Simulation summary

With HSE06, we obtain for gallium vanadate (GaVO4) [F-43m, no. 216] a calculated band gap of 5.30 eV.